First-principles data

hexagonal Sr-Co-Ga compound SrCo3Ga2 in P6/mmm / HSE06 / DOS within ~0.2 eV of EF: 0.206 states/eV per atom / spin polarisation near the Fermi level: 84.90 % / largest single-site spin moment (m_max): 1.878 μ_B
cubic Cu-Sn compound Cu3Sn in Pm-3m / HSE06 / DOS within ~0.2 eV of EF: 0.247 states/eV per atom / Fermi velocity averaged over the Fermi surface: 12.88 10⁵ m/s
monoclinic Ru-Rh-Ni compound Ru2RhNi in P2/m / LDA (remark: doubtful: the average over energy may be far from the value at the Fermi level itself, and can even change the other way) / DOS within ~0.2 eV of EF: 1.300 states/eV per atom
tetragonal Mo-Ru compound Mo3Ru in P4/mmm, on the lattice of Ta3Ru / PBEsol / DOS within ~0.2 eV of EF: 1.290 states/eV per atom / Fermi velocity averaged over the Fermi surface: 3.090 10⁵ m/s / polarization-averaged intraband plasma energy: 5.813 eV / Drude plasma frequency for light polarized in the basal plane: 6.046 eV / ωp ∥ c: 5.316 eV / mean ρ0 × λ over crystal directions: 5.922 10⁻¹⁶ Ω m²
Heusler Co2MnSn / r²SCAN+SOC / DOS within ~0.2 eV of EF: 0.436 states/eV per atom / largest single-site spin moment (m_max): 3.456 μ_B / magnitude of the largest atomic orbital magnetic moment: 0.028 μ_B [experiment: ordered moment = 4 μB (L2_1, for Mn)]
tetragonal Y-Zr-Zn compound Y2ZrZn in P4mm / vdW-DF3-opt2 / DOS within ~0.2 eV of EF: 1.286 states/eV per atom / Fermi velocity averaged over the Fermi surface: 2.251 10⁵ m/s
W2C in P-31m / optPBE-vdW / DOS within ~0.2 eV of EF: 0.602 states/eV per atom
monoclinic rhodium platinum silicide (RhPt2Si) in C2/m / r²SCAN-L / DOS within ~0.2 eV of EF: 0.737 states/eV per atom
TaPt in Pmma, +2% uniaxial strain along [001] / OFR2 / DOS within ~0.2 eV of EF: 0.835 states/eV per atom / Fermi velocity averaged over the Fermi surface: 3.844 10⁵ m/s / strain energy: 6.402 meV atom⁻¹ / applied uniaxial stress (σ > 0 for tension): 6.402 GPa
orthorhombic V-Fe compound V2Fe in Fddd / r2SCAN / DOS within ~0.2 eV of EF: 0.775 states/eV per atom / Hill-averaged shear modulus GH: 77.16 GPa / polycrystalline Young's modulus (Hill): 207.8 GPa / ν_VRH: 0.347 / polycrystalline P-wave velocity: 6.770 km/s / vt (polycrystal): 3.280 km/s
SnGe5C2 in Cmm2 / HSE06 / DOS within ~0.2 eV of EF: 0.056 states/eV per atom
B19′ NiTi / PBEsol (remark: doubtful: it relaxed to a cell whose proportions differ from the given one's by over 8%) / DOS within ~0.2 eV of EF: 0.689 states/eV per atom / Fermi velocity averaged over the Fermi surface: 2.096 10⁵ m/s